Calculated properties

Within DFT (PBEsol), Ru at the coincidence interface of Ir(111) with β-Si3N4(0001) (one solute atom per 1.60 nm², matched at 25:3 surface cells, rotated by 30°, Si3N4 strained by 3.2% and 3.2%) (remark: not checked against measurements; an idealized interface, with no sites tried inside the Si3N4) is found to have an E_seg,min (from a bulk Ir substitutional site, negative if bound) of -0.07 eV.

P at the coincidence interface of Ir(111) with two sheets of graphene (substituting for Ir 1.7 Å from the interface plane, one solute atom per 0.83 nm², matched at 13:16 surface cells, rotated by 13.9°, graphene strained by -0.5% and -0.5%) was studied in r2SCAN+rVV10 (remark: not checked against measurements; an idealized interface, with no sites tried inside the graphene), where its segregation energy relative to a substitutional site in bulk Ir (negative = favorable segregation) equals -1.76 eV.

sigma-5 (310)[001] symmetric tilt grain boundary in fcc Ir with Mg impurity (Ir-site substitution at the loosest site, GB area per solute 0.94 nm²) was studied in r2SCAN meta-GGA (remark: this method missed its lab check), where its segregation energy relative to a substitutional site in bulk Ir (negative = favorable segregation) equals -0.62 eV.

Within r2SCAN meta-GGA, Ru at the coherent interface of Ir(111) with Ru(0001) (on the Ir site 3.3 Å from the interface, 1 solute atom per 0.77 nm², 1:1 surface cell match, 0° rotation, Ru strained by 0.5% and 0.5%) (remark: not checked against measurements; an idealized interface, with no sites tried inside the Ru) is found to have a segregation energy relative to a substitutional site in bulk Ir (negative = favorable segregation) of 0.05 eV.

tantalum at the coincidence-lattice interface of iridium (111) with the nitrogen-terminated (111) face of TiN (areal solute density 1/1.02 nm⁻², commensurate 16:13 surface cells, θ = 13.9°, ε(TiN) = 0.8%, 0.8%) was studied in r2SCAN meta-GGA (remark: not checked against measurements; an idealized interface, with no sites tried inside the TiN), where its E_seg,min (from a bulk Ir substitutional site, negative if bound) equals -1.21 eV.